rev-vdW-DF2 predicts that Ni(iPr-amd)2 adsorbed on Al/Ni-terminated NiAl(110) precovered with 0.6 iPr-amd per nm² (1.64 nm² cell, iPr-amd: N,N'-diisopropylacetamidinate) has a nickel–carbon bond length in the adsorbate of 2.35 angstrom, a length of the longest C-C bond within the adsorbed species of 1.53 angstrom, a max. Ni-N bond length (adsorbate) of 1.94 angstrom and a max. C-N bond length (adsorbate) of 1.47 angstrom.